S substituting for Al at the coincidence interface of Al3Sc(111) with N-terminated TiN(111), one solute atom per 0.87 nm², matched at 1:4 surface cells, rotated by 0°, TiN strained by -3.4% and -3.4% by r2SCAN (remark: this method missed its lab check; an idealized interface, with no sites tried inside the TiN; the conductor would break within itself first) => Rice-Wang change in the work of separation per solute atom (negative if embrittling) (solute on the TiN fracture surface) 0.92 eV, change in the work of separation per area (solute on the TiN fracture surface) 0.17 J/m²